First-principles data

When the VNb2C2(001) surface (C2/m, no. 12) (5.5 Å film) is calculated with DFT-PBEsol, the DOS near EF (about ±0.2 eV) is 0.739 states/eV per atom.
When Pt4Co3W2 (C2/m, no. 12) is calculated with hybrid DFT (HSE06), the DOS near EF (about ±0.2 eV) is 0.309 states/eV per atom, the near-EF spin polarization is -32.39 % and the largest atomic spin magnetic moment is 1.878 μ_B.
When the Sc6Te2Se(010) surface (C2/m, no. 12) (5.7 Å film) is calculated with DFT (r2SCAN), the DOS near EF (about ±0.2 eV) is 1.006 states/eV per atom.
When the Sn2Pd3Mg2(11-20) surface (R3m, no. 160) (11.2 Å film) is calculated with r2SCAN+SOC (remark: doubtful), the DOS near EF (about ±0.2 eV) is 0.447 states/eV per atom.
We ran r2SCAN+SOC on Zn2AuY3 (P-3m1, no. 164) and found that its DOS near EF (about ±0.2 eV) is 0.621 states/eV per atom.
We ran DFT (LDA) on CoHf2N2 (I4/mmm, no. 139) and found that its DOS near EF (about ±0.2 eV) is 0.353 states/eV per atom.
We ran DFT-PBEsol on the IrTi2Si2(010) surface (C2/m, no. 12) (7.7 Å film) and found that its DOS near EF (about ±0.2 eV) is 0.927 states/eV per atom.
We ran hybrid DFT (HSE06) on the Pd4InSb3(010) surface (Imm2, no. 44) (16.8 Å film) and found that its DOS near EF (about ±0.2 eV) is 0.404 states/eV per atom.
When a film, in (101) orientation, of CuNb2 (about 8 Å thick, with Ni for the outermost Cu) is calculated with hybrid DFT (HSE06), the DOS near EF (about ±0.2 eV) is 0.777 states/eV per atom.
We ran DFT-PBEsol on the Zn2Au2La(100) surface (I4/mmm, no. 139) (8.2 Å film) and found that its DOS near EF (about ±0.2 eV) is 0.603 states/eV per atom.
We ran DFT-PBEsol on the (11-20) surface of TiNbMo (P3m1) (6.7 Å film) and found that its DOS near EF (about ±0.2 eV) is 1.290 states/eV per atom.
When the (101) surface of Ti3Co5Al2 (P4/mmm) (11.4 Å film) is calculated with DFT-PBEsol, the DOS near EF (about ±0.2 eV) is 0.725 states/eV per atom, the near-EF spin polarization is 12.21 % and the largest atomic spin magnetic moment is 0.528 μ_B.
We ran DFT (r2SCAN) on the Cu9Ag(100) surface (C2/m, no. 12) (8.1 Å film) (remark: doubtful) and found that its DOS near EF (about ±0.2 eV) is 0.359 states/eV per atom.
When Au2NiMg4 (R-3m, no. 166) is calculated with rMS-RPBEl, the DOS near EF (about ±0.2 eV) is 0.360 states/eV per atom.
When the Zr3N2(11-20) surface (R3m, no. 160) (6.4 Å film) is calculated with DFT (r2SCAN), the DOS near EF (about ±0.2 eV) is 0.758 states/eV per atom.
We ran DFT-PBEsol on the (100) surface of Mg2In5Bi (Pbam) (16.9 Å film) and found that its DOS near EF (about ±0.2 eV) is 0.426 states/eV per atom.